{"compound": "SnF4(001)", "system": "reaction Sn* + 4 F* + 2 H(Me2amd)(g) → Sn vacancy + SnF2(Me2amd)2(g) + 2 HF(g) (Me2amd = N,N'-dimethylacetamidinate) at a top Sn atom (originally bonded to 6 F), 1.65 nm² cell", "method": "rev-vdW-DF2//r²SCAN+rVV10", "remark": "r2SCAN+rVV10 missed its lab check on which materials etch", "overall reaction energy per atom removed [eV]": 2.58}
{"compound": "MnCl₂ in its bulk form", "space_group": "R-3m", "system": "etch reaction MnCl2(s) + CH3OH(g) → MnCl(OCH3)(g) + HCl(g)", "method": "r²SCAN+rVV10", "overall reaction energy per atom removed [eV]": 3.13}
{"compound": "LaCl₃(10-10) slab", "system": "reaction La* + 3 Cl* + 3 HBr(g) → La vacancy + LaBr3(g) + 3 HCl(g) at a top La atom (originally bonded to 8 Cl), in-plane supercell area: 1.96 nm2", "method": "ωB97M-V//r²SCAN+rVV10", "remark": "r2SCAN+rVV10 missed its lab check on which materials etch", "overall reaction energy per atom removed [eV]": 5.28}
{"compound": "ZrO₂(-111) (monoclinic, fluorinated surface, 18.0 F/nm²)", "system": "reaction Zr* + 4 F* + NMe3(g) → Zr vacancy + ZrF4(NMe3)(g) at a top Zr atom (originally bonded to 6 F; already out on the surface, 6.4 Å from its lattice site), reconstructed surface, 1.33 nm² cell", "method": "ωB97M-V//r²SCAN+rVV10", "remark": "not checked against measurements; the surface has many rebuilt forms, and lower ones may exist; the surface is metastable, as it has a lower form", "overall reaction energy per atom removed [eV]": 1.31}
{"compound": "fluorinated α-Al2O3(0001), with 15.3 F per nm²", "system": "reaction Al* + 3 F* + 2 CH3SH(g) → Al vacancy + AlF(SCH3)2(g) + 2 HF(g) at a top Al atom (originally bonded to 3 O and 3 F), 1.37 nm² cell", "method": "ωB97M-V//r²SCAN+rVV10", "remark": "r2SCAN+rVV10 missed its lab check on which materials etch", "overall reaction energy per atom removed [eV]": 6.18}
{"compound": "GaF₃(01-12) (5-fold-coordinated site)", "system": "reaction Ga* + 3 F* + N2H4(g) → Ga vacancy + GaF3(N2H4)(g) at a top Ga atom (originally bonded to 5 F), in-plane supercell area: 2.01 nm2", "method": "r²SCAN+rVV10", "remark": "not checked against measurements", "overall reaction energy per atom removed [eV]": 2.96}
{"compound": "HfF₄(100) slab", "system": "reaction Hf* + 4 F* + 3 H2O(g) → Hf vacancy + HfF(OH)3(g) + 3 HF(g) at a top Hf atom (originally bonded to 6 F), in-plane supercell area: 1.52 nm2", "method": "ωB97M-V//r²SCAN+rVV10", "remark": "r2SCAN+rVV10 missed its lab check on which materials etch", "overall reaction energy per atom removed [eV]": 5.19}
{"compound": "bulk AgCl", "space_group": "Fm-3m", "system": "etch reaction AgCl(s) + Hhfac(g) → Ag(hfac)(g) + HCl(g)", "method": "rev-vdW-DF2//r²SCAN+rVV10", "remark": "only r2SCAN+rVV10 has a lab check's verdict", "overall reaction energy per atom removed [eV]": 2.45}